Simulation summary

Task: estimate the LDA result for trigonal WReSe2Te2 (No. 156).
Answer: net spin moment 0.00 μB/atom